Computed values

compound & symmetry & theory & result \\
\hline
Ir1 La2 O2 P2 Ru1 & P$\bar{4}$m2, tetragonal & r²SCAN & modulus of the ruthenium nuclear quadrupole coupling e²Qq/h 6.00 MHz; Ru NQR frequency ν$_{NQR}$ (highest line) 1.80 MHz; V$_{zz}$(Ir) 14.3 ×10²¹ V/m²; quadrupole asymmetry parameter for iridium 0.00; modulus of the iridium nuclear quadrupole coupling e²Qq/h 282 MHz; Ir NQR frequency ν$_{NQR}$ (highest line) 141 MHz \\
Mo$_{2}$Co$_{3}$Si Laves phase & - & r2SCAN with spin–orbit coupling & Co orbital moment for magnetization along the b axis 0.053 Bohr magnetons; Co orbital moment for magnetization along [210] 0.047 Bohr magnetons \\